| Formula | Space group | System | Functional | Specific surface energy [J m⁻²] |
|---|---|---|---|---|
| ThRhAl | #189 | (10-10)-oriented surface, 18.4 Å slab | DFT (r2SCAN) | 1.54 |